hcp Sc (space group P63/mmc) | HISS | density of states within about 0.4 eV of the Fermi energy 1.438 states/eV per atom